{"formula": "the reaction IrO(Cp)* → Ir(Cp)* + O* on Ir(100)", "xc": "rev-vdW-DF2", "Ir-O distance in the transition state (breaking bond) [Å]": 2.25, "magnitude of the transition state's imaginary frequency (rigid slab) [cm-1]": 195, "net Bader charge on the adsorbate in the transition state [e]": -0.81, "zero-point correction to the forward barrier [eV]": -0.05}